When L-LiO₈Ta₃ is calculated with r²SCAN+rVV10, the G is 73 GPa and the modulus of elasticity in tension is 183 GPa.

We ran r²SCAN+rVV10 on zircon-type tantalum orthoborate and found that its G is 174 GPa and its modulus of elasticity in tension is 438 GPa.

When Pt₄Rb₃Tl₄ (I4̄3m) is calculated with PBEsol, the G is 22 GPa and the modulus of elasticity in tension is 59 GPa.

We ran r2SCAN on Ge₂Ni₆Sc₃ (Im3̄m) and found that its G is 75 GPa and its modulus of elasticity in tension is 192 GPa.

We ran r2SCAN on Co₃Ti₂Zr (P4/mmm) and found that its G is 75 GPa and its modulus of elasticity in tension is 193 GPa.

When Al₂N₂O₃SiSr (P2₁2₁2₁) is calculated with r2SCAN, the G is 69 GPa and the modulus of elasticity in tension is 176 GPa.

We ran r2SCAN on Al₅La₃O₁₂ garnet and found that its G is 95 GPa and its modulus of elasticity in tension is 240 GPa.

When Mg₆Pb₂Si (Immm) is calculated with r2SCAN, the G is 37 GPa and the modulus of elasticity in tension is 88 GPa.

We ran r2SCAN on Rh₄WZn₃ (P4/mmm) and found that its G is 77 GPa and its modulus of elasticity in tension is 206 GPa.

When Pr5As4Te (Immm) is calculated with r2SCAN, the G is 46 GPa and the modulus of elasticity in tension is 113 GPa.

We ran r2SCAN on Sr5Hg3 (I4/mcm) and found that its G is 7 GPa and its modulus of elasticity in tension is 20 GPa.

We ran PBEsol on rock-salt ScSe (Fm-3m) and found that its G is 44 GPa and its modulus of elasticity in tension is 114 GPa.

When SrAg2GeTe4 (I222) is calculated with r²SCAN+rVV10, the G is 13 GPa and the modulus of elasticity in tension is 34 GPa.

We ran r²SCAN+U on CaMoO₁₂P₃Ti (R3c) and found that its G is 52 GPa and its modulus of elasticity in tension is 138 GPa.

When cubic Laves phase Ni₂Sc is calculated with r2SCAN, the G is 68 GPa and the modulus of elasticity in tension is 178 GPa.

When In₃N₂Zr₇ (Cmmm) is calculated with PBEsol, the G is 50 GPa and the modulus of elasticity in tension is 133 GPa.